Calculations on Y2InGa2As5 (I4mm) with MACE-MPA-0 (machine-learned potential) yield a ΔH$_f$ of -0.6 eV atom⁻¹.